Simulation summary

At the r2SCAN molecular dynamics level, the Si primary knock-on atom (PKA) in Si (Fd-3m) (PKA coordinated by 4 Si, 144-atom supercell, 0 K, recoil direction [-0.46 -1 -0.53], 60° from the direction to a bonded neighbor, impact parameter 0.8 Å with the Si atom 4.4 Å ahead, single trajectory, PKA energy 13.1 eV) shows a potential energy relative to the perfect crystal at 3.57 fs of 0.63 eV, a potential energy relative to the perfect crystal at 4.79 fs of 1.02 eV, a potential energy relative to the perfect crystal at 7.28 fs of 1.92 eV, a potential energy relative to the perfect crystal at 11.22 fs of 3.11 eV, a potential energy relative to the perfect crystal at 16.85 fs of 4.08 eV and a potential energy relative to the perfect crystal at 24.45 fs of 5.61 eV. At the RPBE on r2SCAN geometries level, a recoiling O atom in SiO2 (α-quartz structure, bonded to 2 Si, 180-atom cell at 0 K, kicked along [0.1 0.09 -0.19 1], 54° from pointing at a bonded neighbour, on a line that passes 1.3 Å from the Si atom 1.0 Å ahead, one trajectory after a recoil of 15.7 eV) (remark: not checked against measurements) shows a trajectory's peak potential energy above that of the defect-free crystal of 11.90 eV.